Simulation summary

According to r2SCAN meta-GGA, AuGeTeO6 [C2/c, monoclinic] has a net magnetization of 0.00 μ_B/atom.

According to r2SCAN meta-GGA, CuZnF4 [Cmmm, orthorhombic] has a net magnetization of 0.00 μ_B/atom.